Crystal; System; Method; Remark; Result
polar o-HfO2 co-doped on the cation sublattice with Ca (6.25%) and Mo (6.25%); 0 GPa, one Hf28Ca2Mo2O64 quasirandom supercell, spatially uniform +P to −P switching, cross-plane oxygen motion through Pbcm; GGA-PBEsol; not checked against measurements; "energy barrier for polarization reversal 146.1 meV per formula unit; energy difference between the reversed and initial states at fixed dopant positions 2.3 meV per formula unit; Psp (half the switching charge along c) 68.0 μC cm⁻²"
decomposition of surface-bound RuF3 to RuF2* and F* on Ru/Si-terminated CsCl-type RuSi (110); -; harmonic transition-state theory on RPBE//rev-vdW-DF2; -; "log10 of the forward rate coefficient in s⁻¹ at 200 °C 11.6; log10 of the forward rate coefficient in s⁻¹ at 300 °C 11.9; log10 of the forward rate coefficient in s⁻¹ at 400 °C 12.1; base-10 logarithm of the per-site reverse rate constant in s⁻¹ at 300 °C and unit coverages 7.5"
non-crystalline In-Ga-Zn oxide with In, Ga and Zn in a 2:1:1 molar ratio; -; r²SCAN; a learned potential made the glass; "fraction of gallium atoms in 4-fold coordination 69 %; fraction of gallium atoms in 5-fold coordination 28 %; fraction of gallium atoms in 6-fold coordination 3 %"
low-density a-InGaZnO4 (ρ = 5.53 g/cm³); O atom (bonded to 2 In and 2 Ga at 1.87 to 2.60 Å), defect-free, melt-quenched sample 2; HSE06 on r²SCAN geometries; "such values missed their lab check; a learned potential made the glass"; NQCC C_Q for ¹⁷O 4.92 MHz
Sn(NMe2)4 adsorbed on bare Ge(100), with buckled dimers (p(2×2)); adsorbed without dissociation, 0.78/nm²; HSE06-D3//r²SCAN+rVV10; "the same calculation in r2SCAN+rVV10 missed its lab check; at best metastable, as a reacted form is lower in r2SCAN+rVV10"; Ead (negative values indicate attraction to the surface) -2.54 eV
wurtzite Al0.75Sc0.25N with O on 12.5% of the anion sites and compensating vacancies on 4.17% of the cation sites; stress-free, one quasi-random Al34Sc12N42O6 cell, uniform polarization reversal through the layered hexagonal structure; HSE06 on r²SCAN+rVV10 geometries; -; calculated VBM–CBM gap (at the transition state) 3.45 eV
the gas-phase dissociation SiCl2(OEt) → SiCl(OEt) + Cl; -; B2GP-PLYP-D3(BJ)//ωB97X-D3(BJ); not checked against measurements; BDE at 0 K 2.68 eV
vapor-phase Te(OH) splitting into one tellurium atom and OH; -; B2GP-PLYP-D3(BJ)//ωB97X-D3(BJ); not checked against measurements; BDE at 0 K 2.57 eV